Simulation summary

TiMoVN3 (Imm2, No. 44), at 9 GPa by MACE-MPA-0 (machine-learned potential) → cell volume per atom 9.1 Å3/atom
4H hexagonal Ag by PBEsol → lowest ω_opt(Γ) (< 0 if imaginary) 53.02 cm⁻¹
baddeleyite-type TiO2 (P21/c, No. 14), +1.6% biaxial strain in the (001) plane by PBEsol → largest O–ligand distance in the first coordination shell 2.234 angstrom, relative change in the (001) interplanar spacing -1.144 %
β-ThNi2P2, +1.5% biaxial strain in the (100) plane by SevenNet-l3i5 (machine-learned potential) → cell volume per atom 15.4 Å3/atom
Ru (Fm-3m) by PW91 → density of states within about 0.4 eV of the Fermi energy 1.122 states/eV per atom
SrZrO2Te (P4/mmm, No. 123) by PBEsol → D_calc 5.391 g/cm3, average nearest-neighbor distance ⟨dNN⟩ 2.453 angstrom, lattice constant a 4.248 angstrom, c-axis length 5.777 angstrom, average of the 2 shortest interatomic distances from the Te site 2.889 angstrom
IrNiCu (Fmm2, No. 42) by PBE → cell volume per atom 13.0 Å3/atom
CoC2N2S2, two-dimensional crystal, +3% biaxial strain in its plane by LDA → maximum site-projected spin moment 0.732 Bohr magnetons, ΔE vs. the undeformed cell 12.07 meV per atom, mean normal membrane stress (tension positive) 2.572 N/m
Cd5S2SeTe2 (R3m, No. 160), -0.75% uniaxial strain along [0001] by r²SCAN → cell volume per atom 29.7 Å3/atom
Sn (P4/nmm, No. 129), -1% uniaxial strain along [001] by WC → density of states within about 0.4 eV of the Fermi energy 0.539 states/eV per atom
GeBi2Se2Te2 (I-4m2, No. 119) by PET-OMat-S (machine-learned potential) → cell volume per atom 31.6 Å3/atom
ZrTi3O8 (C222), +2% uniaxial strain along [001], other dimensions held by PBE (remark: doubtful) → harmonic mean of the directional hole effective masses 2.665 m_0